{"formula": "amorphous-phase In2O3", "case": "O atom (bonded to 4 In; 3.25 Å from the defect) at an O vacancy (charge 0; the missing O was bonded to 3 In; nearest metals In at 1.5 Å, In at 1.8 Å, In at 3.0 Å, In at 3.6 Å and In at 3.7 Å)", "xc": "DFT (r2SCAN)", "remark": "not checked against measurements; a learned potential made the glass; with the core hole its sign may differ", "initial-state O 1s binding energy relative to the average for oxygen in the defect-free film [eV]": -0.19, "initial-state ΔBE(O 1s) vs. the same atom without the defect [eV]": -0.16}